Compound & Symmetry & System & Functional & Remark & Result \\
\hline
Ge_Ga substituent at a Ga dangling-bond site with three N back-bonds near the SiO$_2$/polar-GaN interfaces & - & 0.6 Å into the GaN from interface 1, the Ga face, (0001), of GaN against SiO2 & r²SCAN & one site in one model; the same calculation in HSE06 missed its lab check & E$_t$ − E$_v$ (+1/0), GaN 1.17 eV \\
TaSi2 & P6222 & free-standing 0.78 nm thick (10-11) film, 20 atomic layers, both faces Si-terminated and cut 0.67 Å above the next Si layer, 300 K, current along [11-2-3] & RPBE on rescaled r2SCAN geometries & not checked against measurements & ballistic conductance per unit width at E − E$_F$ = -0.2 eV 1.74 G₀/nm; ballistic conductance per unit width at E − E$_F$ = -0.1 eV 1.54 G₀/nm; ballistic conductance per unit width at E − E$_F$ = +0.1 eV 2.76 G₀/nm; ballistic conductance per unit width at E − E$_F$ = +0.2 eV 3.44 G₀/nm \\
reactant complex of the gas-phase reaction Ru(C2H5)Cp(CO)2 + SiCl(OSiH3)3 → Ru(C2H5)Cl(CO)2 + Si(OSiH3)3(cyclo[CHCHCHCHCH]) & - & singlet; second reactant: a molecular model of a chloride; surface modeled: silica & r2SCAN-D4//ωB97X-D3(BJ) & not checked against measurements & ΔH(298 K) relative to separated reactants -21.4 kJ mol⁻¹ \\
NiCl$_2$(ads) → NiCl(ads) + Cl(ads) on Si-terminated NiSi$_2$(111) at an Cl precoverage of 8.7 nm⁻² & - & 1.15 nm² cell & r2SCAN+rVV10//rev-vdW-DF2 & the same calculation in rev-vdW-DF2 missed its lab check on clean surfaces' barriers; the saddle has no imaginary mode on a rigid slab; the surface itself rearranges & E$_{TS}$(covered) − E$_{TS}$(clean), both relative to the gas phase 3.07 eV \\
amorphous Ga-Zn oxide (Ga:Zn = 5:1) & - & Ga atom (bonded to 4 O; 3.88 Å from the defect) at an O vacancy (charge +2; the missing O was bonded to 2 Ga and 1 Zn; nearest metals Ga at 2.0 Å, Ga at 2.1 Å, Zn at 2.5 Å, Ga at 3.6 Å and Zn at 3.7 Å) & r²SCAN & not checked against measurements; a learned potential made the glass; without the cell's charged background, about 0.2 eV higher per unit of positive charge; with the core hole its sign may differ & initial-state chemical shift of the Ga 1s binding energy from its mean in the defect-free film 0.27 eV; change in the atom's initial-state Ga 1s binding energy on introducing the defect 0.29 eV \\
gaseous Zr(GeH3)Cl3 & - & name: trichloro(germyl)zirconium & PBE0-D3(BJ)//ωB97X-D3(BJ) & not checked against measurements & adiabatic ionisation energy to the rearranged cation 8.73 eV \\
step Ir(CH$_2$CHCH$_2$)$_3$* + O* → Ir(CH$_2$CHCH$_2$)$_2$* + CH$_2$CH(CH$_2$)O* on Ir(111) with a preadsorbed O coverage of 5.0 nm⁻² & - & 1.61 nm² cell & rev-vdW-DF2 & this method missed its lab check on clean surfaces' barriers; a lower path may have been missed; only an estimate, as no saddle converged & activation energy E$_a$ (reference: reactants adsorbed separately) 0.94 eV \\
wurtzite-structure AlN containing 8.33 at.% gallium and 8.33 at.% gadolinium relative to total cations & - & stress-free, one quasi-random Al40Ga4Gd4N48 cell & r2SCAN+rVV10 & - & Bader charge of Al (average) 2.50 e \\
CH$_3$ loss from Si(CH$_3$)$_3$(OC(CH$_3$)(CHC(CH$_3$)(O)))* to give Si(CH$_3$)$_2$(OC(CH$_3$)(CHC(CH$_3$)(O)))* and CH$_3$* on Pt(111) & - & - & harmonic transition-state theory on RPBE//rev-vdW-DF2 & - & log₁₀(k_−1/s⁻¹), reverse step, per site with θ = 1 for each reacting adsorbate, T = 300 °C -7.7; log10 of the reactive sticking probability at 300 °C -26.2 \\
AlN(000$\bar{1}$) under H coverage & - & neutral Y atom on Al's site, H on three top atoms in four, 1.00 nm² cell & r2SCAN+rVV10 & includes a rearrangement of the surface & change in the cell's outward dipole (with Y in the fourth atomic layer, from the slab with Y in the sixth atomic layer) 0.07 e Å \\
Si0.5Ge0.5(100)-(2×1), with one H on each dimer atom & - & etch step (*Ge)(*Si)(*SiH)GeH + H2O(g) → (*Si)(*SiH)GeH(OH) + *GeH (H2O breaking the Ge-Ge back bond), at the Ge that starts bonded to H at 1.54, Si at 2.40, Si at 2.46 and Ge at 2.44 Å, whose 2.44 Å bond breaks, 1.22 nm² cell & r2SCAN+rVV10 & one random arrangement of the alloy & change in zero-point energy from the adsorbed reactant to the transition state -0.11 eV; vibrational zero-point correction to the saddle-point energy relative to the infinitely separated reactants -0.05 eV; ZPE correction to the reactant adsorption energy 0.05 eV; zero-point energy correction to the reaction energy relative to the separated reactants -0.01 eV \\
gallium antimonide & F$\bar{4}$3m & in shear on (110) along [1-10], other stresses relaxed & HSE06 on r2SCAN geometries & the same calculation in r2SCAN missed its lab check; a rough estimate, from a coarse k-mesh & ideal shear strength (estimated at the r2SCAN peak strain) 4.99 GPa \\
reaction CoCp(CO)2(g) + 2 Al(C2H5)3(g) → CoAl(s) + AlCp(g) + 4 C2H4(g) + 2 C2H6(g) + 2 CO(g) + H2(g) & - & - & optB88-vdW//rev-vdW-DF2 & this method missed its lab check, putting depositions too far uphill & E$_{elec}$(products) − E$_{elec}$(reactants) 3.35 eV; ΔG at 200 °C with each gas at 1 bar -1.45 eV; ΔG at 300 °C with each gas at 1 bar -2.35 eV; ΔG at 400 °C with each gas at 1 bar -3.22 eV \\
hydroxylated anatase TiO$_2$(001) surface (4.7 terminal OH/nm²) & - & Ti atom (in C11H18OTi; bonded to O and 5 C, and to 2 O of the surface) of the adsorbed product of the step O-H* + O-Ti(C5Me5)(OMe)2* → (O)2Ti(C5Me5)(OMe)* + MeOH (earlier: Ti(C5Me5)(OMe)3 binds at O-H and loses OMe as MeOH), coverage 0.78 per nm² & r2SCAN on r2SCAN+rVV10 geometries & the real surface's full reconstruction is left out; the product may have lower forms & ground-state Bader charge of Ti 2.08 e; QTAIM charge of Ti in the presence of the core hole, including the hole's charge 1.82 e; gain in QTAIM electron population of the adsorbate due to the core hole (exaggerates the charge transfer) 0.41 \\
α-cristobalite SiO2(101) with 4.9 single silanols per nm² & - & reaction O-H* + Ti(OEt)4 → O-Ti(OEt)3* + EtOH (first ligand exchange), 1.63 nm² cell & r2SCAN+rVV10 & - & top of the slab's occupied states referenced to vacuum before the step -8.31 eV; lowest unoccupied energy level of the starting slab with respect to vacuum -1.60 eV; Δμ$_⊥$ per cell (TS minus unreacted surface, positive toward vacuum) 0.45 e Å \\
(10$\bar{1}$0) face of AlN whose topmost Al atoms each carry one NH$_2$ and whose topmost N atoms each carry one H & - & band of the N-H stretch of hydrogen-bonded NH2 bonded to Al (one mode per cell) at the reacting site before the step N-H* + N-Hf(NH2)3* → (N)2Hf(NH2)2* + NH3 (earlier: HfCl4 binds at N-H and loses Cl as HCl, then NH3 replaces the grafted group's Cl with NH2, releasing HCl (three times)), 0.9 nm² cell & rev-vdW-DF2 & - & harmonic vibrational wavenumber ν̃ 3276 1/cm \\
film of Hf$_{0.5}$Zr$_{0.5}$O$_2$ on SiO$_2$-covered Si(001) & - & O atom (bonded to 1 H at 0.98 Å, 2 Hf at 2.19 to 2.48 Å and 1 Zr at 2.32 Å; bonded to the added H; 2.1 Å into the amorphous Hf0.5Zr0.5O2 from the SiO2/Hf0.5Zr0.5O2 interface nearest the channel's lower face) at interstitial H (charge +1; 1.4 Å into the amorphous Hf0.5Zr0.5O2 from the SiO2/Hf0.5Zr0.5O2 interface nearest the channel's lower face) in a stack & r2SCAN ΔSCF on HSE06 geometries & atoms' shifts narrowly missed their lab check; one small model of the interface; a final state kept from drawing electrons into an empty level; without the defect, a final state kept from drawing electrons into an empty level & defect-induced shift in the O 1s binding energy of the same atom 1.87 eV \\
La- and F-doped o-Hf$_{0.5}$Zr$_{0.5}$O$_2$ (Pca2₁), La on 12.5% of cation sites and F on 6.25% of anion sites & - & stress-free, one quasi-random Hf14Zr14La4O60F4 cell, single domain, axis 1 the long one and 3 along the polarization as counted from fluorite & HSE & not checked against measurements & piezoelectric stress coefficient e$_{33}$ -1.35 C m⁻²; piezoelectric stress coefficient e$_{31}$ -2.23 C m⁻²; piezoelectric stress coefficient e$_{32}$ -1.29 C m⁻²; piezoelectric stress coefficient e$_{15}$ -0.34 C m⁻²; piezoelectric stress coefficient e$_{24}$ 0.52 C m⁻² \\
reaction Co(iPr-dad)2* → Co(CH3CH(CH3)NCHCNCH(CH3)CH3)(iPr-dad)* + H* on Si-terminated CoSi2(111) precovered with 5.4 Cl per nm² & - & 1.49 nm² cell, iPr-dad: 1,4-diisopropyl-1,4-diazabutadiene & RPBE//rev-vdW-DF2 & the barrier may be too high, as the path starts above the reactants' lowest state; the reactant is unbound in this method, so this means little & activation energy from the adsorbed reactant 1.08 eV \\
amorphous Ga-Zn-O with Ga:Zn = 1:5 & - & O atom (bonded to 1 Ga and 2 Zn; to 1 Ga and 3 Zn without the defect; 2.71 Å from the defect) at an O vacancy (charge +2; the missing O was bonded to 1 Ga and 2 Zn; nearest metals Zn at 2.2 Å, Zn at 2.3 Å, Ga at 2.7 Å, Ga at 3.1 Å and Zn at 3.3 Å) & LAK on r2SCAN geometries & such values missed their lab check; a learned potential made the glass; includes a lasting rearrangement of the glass & oxygen-17 quadrupolar coupling C_Q 4.35 MHz \\
amorphous In-Ga-Zn oxide (In:Ga:Zn = 3:1:1) & - & O atom (of those within 4 Å) whose 1s level changes most at an O vacancy (charge +2) & LAK with a full core hole on r2SCAN geometries & such values missed their lab check; a learned potential made the glass; some sites aren't minima in HSE06; some sites include a lasting rearrangement of the glass & averaged shift in the absorption threshold energy of the O K edge relative to the same atom without the defect, 4 sites bonded to 3 In -0.13 eV; averaged shift in the absorption threshold energy of the O K edge relative to the same atom without the defect, 4 sites bonded to 4 In -0.48 eV; edge-onset shift of the O K-edge X-ray absorption, same atom with versus without the defect, mean over 5 sites bonded to 1 In, 1 Ga and 1 Zn -0.51 eV; average shift in the center of gravity of the O K-edge absorption spectrum relative to the same atom without the defect (34 sites) -0.11 eV; O K-edge absorption centroid shift relative to the same atom without the defect, minimum over 34 sites -0.38 eV; change in centroid energy of an atom's O K-edge absorption on introducing the defect, highest of 34 sites 0.22 eV \\
beta-silicon nitride & P6$_3$/m & C-Ge pair (CSi–GeSi), net spin 1 μB at charge +1 and 0 μB at charge 0, in a metastable form at charge 0 & HISS & one vibration describes it poorly; such values missed their lab check & effective harmonic phonon energy of the q = +1 potential energy curve in the +1/0 configuration coordinate diagram 44 meV; Huang–Rhys factor S for relaxation in charge state 0 from the geometry of charge state +1 21; effective harmonic phonon energy of the q = 0 potential energy curve in the +1/0 configuration coordinate diagram 74 meV; free-to-bound emission linewidth at 0 K (electron capture in charge state +1) 0.43 eV \\
bare α-Al2O3(0001) & - & band of the Hf-Cl stretch of Cl bonded to Hf (mixed with the motion of the slab's own bonds; 2 modes per cell) at the reacting site after the step HfCl4 → HfCl3* + Cl*, 1.4 nm² cell & rev-vdW-DF2 & other bonds also changed, which the equation doesn't show; the product may have lower forms & mean bond distance of the stretching bonds 2.327 Å \\
cubic lanthanum oxide & Ia$\bar{3}$ & interstitial Al atom ($\mathrm{Al_{i}}$) & r²SCAN & this charge state isn't settled & Al–O nearest-neighbour bond length for charge +3 1.76 Å; Al–O nearest-neighbour bond length for charge +1 1.81 Å \\
bixbyite In2O3 & Ia-3 & Os on In's site, charge +1, spin 1, on the In site with 6 O at a mean 2.18 Å, about Ci symmetry, nucleus: In with 6 O at 2.12 to 2.22 Å, 3.83 Å from the atom with the most spin, mean of 4 alike & PBEsol on HSE06 geometries & - & e²Qq/h of ¹¹⁵In -121 MHz; ∫(ρ↑ − ρ↓) dV over the atom's Voronoi cell 0.003 electrons \\
bare 4H-SiC(11$\bar{2}$0) & - & C atom (in C2H5O; bonded to 3 H and C) of reacted EtOH (split into C2H5O (on Si) and H (on C)), coverage 0.93 per nm² & r2SCAN ΔSCF on r2SCAN+rVV10 geometries & not checked against measurements; other products may be lower & ΔBE C 1s (ref. C bonded to 3 H and C in gas-phase EtOH) -0.89 eV; initial-state part of the C 1s shift (relative to C bonded to 3 H and C in gaseous EtOH) 0.51 eV; final-state (screening) part of the C 1s shift (relative to C bonded to 3 H and C in gaseous EtOH) -1.40 eV \\
interstitially incorporated Mo in amorphous SrTiO$_3$ & - & Fermi level at mid-gap & r2SCAN+rVV10 on r2SCAN geometries & not checked against measurements; a learned potential made the glass & stable charge state q 4 e \\
monoclinic HfO2 & P21/c & In on Hf's site next to S on O's site, charge 0, spin 1/2, on the O site with 3 Hf at a mean 2.08 Å, about C1 symmetry, nucleus: O with 2 Hf at 2.06 to 2.07 Å, 1 In at 2.34 Å and 1 S at 2.36 Å, 2.36 Å from the atom with the most spin & r2SCAN on HSE06 geometries & this charge is never the stable one & ¹⁷O nuclear quadrupole coupling e²Qq/h -4.66 MHz; ∫(ρ↑ − ρ↓) dV over the atom's Voronoi cell 0.343 electrons \\
the gas-phase dissociative electron attachment e⁻ + PMe2(NiPr2) → PMe2 + NiPr2⁻ & - & - & PBE0-D3(BJ)//ωB97X-D3(BJ) & not checked against measurements & thermochemical reaction threshold ΔE(0 K) 2.14 eV \\
AlSb (F-43m) with Sn on 6.25% of the Al sites (1.1×10²¹ cm⁻³) & - & periodic array of neutral dopants, at the undoped r2SCAN+rVV10 lattice, no spin-orbit coupling & TASK on r2SCAN geometries & not checked against measurements & energy of the L valley above the CBM (undoped) 0.373 eV; energy separation of the Γ valley from the lowest conduction band minimum in the undoped crystal 0.956 eV \\
uncovered (0001) face of ruthenium & - & band of the rock of CH3 bonded to Ru and Si (mixed with the rock of CH3 bonded to Si; the highest in wavenumber of 3 such; one mode per cell) at the reacting site after the step SiHMe3 → SiMe3* + H*, 1.0 nm² cell & r2SCAN+rVV10 & not checked against measurements; the product may have lower forms & per-cell infrared absorption intensity for light polarized normal to the surface 37 km/mol \\
amorphous 1:3:6 indium-gallium-zinc oxide & - & O atom (of a hydroxyl; neighbours Zn at 1.99 Å (which has 4 O), Zn at 2.01 Å (4 O), Zn at 2.04 Å (4 O); H at 0.971 Å; 0.97 Å from the defect) at interstitial H (charge +1; as a hydroxyl; nearest metals Zn at 2.5 Å, Zn at 2.5 Å, Zn at 2.6 Å, Ga at 3.1 Å and In at 3.6 Å) & r2SCAN with half a core hole & such values missed their lab check; a learned potential made the glass; includes a lasting rearrangement of the glass & oxygen K-edge absorption threshold shift ΔE relative to the same atom in the absence of the defect 2.15 eV; defect-induced shift of the same atom's O K-edge absorption centroid 1.18 eV \\